Compound; Symmetry; Case; Method; Result
ZrSiTe; -; two-dimensional structure, uniaxial strain of +3% parallel to the shortest primitive vector; r²SCAN; "mean nearest-neighbour distance 2.802 Å; thickness d from the bottommost to the topmost atom 7.002 Å; shortest Si–neighbor distance in the first coordination shell 2.630 Å; maximum first-shell Si–neighbour separation r_max 2.841 Å; lateral strain ε_lat (in-plane) -0.408 %"
CoNi3; I4/mmm; on the lattice of PtNi3; r²SCAN; "mean nearest-neighbour distance 2.547 Å; mean distance between the cobalt site and the 12 closest atoms 2.561 Å"
Bi₂AuK₂Cs₃; R-3m; applied [0001]–[11-20] shear of +5.4%; r²SCAN; "mean nearest-neighbour distance 3.372 Å; shortest Cs–neighbor distance in the first coordination shell 3.697 Å; maximum first-shell Cs–neighbour separation r_max 4.666 Å"
Hf3Zr2TiCu6; Cmm2; on the lattice of Hf3Zr2TiAg6; r²SCAN; "mean nearest-neighbour distance 2.785 Å; mean distance between the copper site and the 14 closest atoms 3.059 Å"
KHf2PbO6; C2/c; on the lattice of KTi2PbO6; r²SCAN; "mean nearest-neighbour distance 2.035 Å; mean distance between the hafnium site and the 4 closest atoms 1.938 Å"
Mo₂NiSi₂; C2/m; +2% [001] uniaxial strain, lateral dimensions fixed; r²SCAN; "mean nearest-neighbour distance 2.320 Å; shortest Si–neighbor distance in the first coordination shell 2.159 Å; maximum first-shell Si–neighbour separation r_max 2.782 Å"
HfTa3V4; Cmmm; on the lattice of HfTa3Nb4; r²SCAN; "mean nearest-neighbour distance 2.792 Å; mean distance between the vanadium site and the 14 closest atoms 3.081 Å"
CuSiPS; R3m; in the CuSiAsS lattice; r²SCAN; "mean nearest-neighbour distance 2.193 Å; mean distance between the phosphorus site and the 4 closest atoms 2.347 Å"
TaY₃O₇; Cmcm; applied [001]–[100] shear of +6.75%; HSE; "mean nearest-neighbour distance 2.085 Å; shortest O–neighbor distance in the first coordination shell 1.964 Å; maximum first-shell O–neighbour separation r_max 2.360 Å"
ScNi5In2; I4/mmm; on the lattice of ScPd5In2; r²SCAN; "mean nearest-neighbour distance 2.762 Å; mean distance between the nickel site and the 12 closest atoms 2.865 Å"
CdHgSSe; Ima2; +3% biaxial strain in the (001) plane, other dimensions held; r²SCAN; "mean nearest-neighbour distance 2.641 Å; shortest Hg–neighbor distance in the first coordination shell 2.635 Å; maximum first-shell Hg–neighbour separation r_max 2.716 Å"
CuPd₆Nb; Amm2; biaxially strained by +3% in the (010) plane, cell otherwise fixed; r²SCAN; "mean nearest-neighbour distance 2.742 Å; shortest Pd–neighbor distance in the first coordination shell 2.704 Å; maximum first-shell Pd–neighbour separation r_max 3.018 Å"
Li₄BaSb₂; R-3m; applied [0001]–[11-20] shear of +6.75%; r²SCAN; "mean nearest-neighbour distance 2.897 Å; shortest Li–neighbor distance in the first coordination shell 2.766 Å; maximum first-shell Li–neighbour separation r_max 3.269 Å"
chalcopyrite CuBSe₂; I-42d; biaxially strained by -4.5% in the (001) plane, cell otherwise fixed; HSE; "mean nearest-neighbour distance 2.097 Å; shortest Se–neighbor distance in the first coordination shell 2.026 Å; maximum first-shell Se–neighbour separation r_max 2.026 Å"
PbCsH; P2₁/m; in the CsSnH lattice; GGA-PBEsol; "mean nearest-neighbour distance 2.224 Å; average Pb-site bond length (first coordination sphere) 1.895 Å"
SbSe2; C2/m; +3% biaxial strain in the (001) plane, other dimensions held; HSE06+D3; "mean nearest-neighbour distance 2.496 Å; shortest Sb–neighbor distance in the first coordination shell 2.562 Å; maximum first-shell Sb–neighbour separation r_max 2.912 Å"